Calculated properties

Q: What does SOGGA give for Co3Ga2Ge2 in R-3m?
A: The density of electronic states g(E) within roughly 0.2 eV on either side of the Fermi level is 0.296 states/eV per atom.